Calculated properties

* Ag2AlSbSe4 (#82): BEEF-vdW formation energy -0.34 eV/atom
* AgMoTaW (#6): LDA formation energy 0.29 eV/atom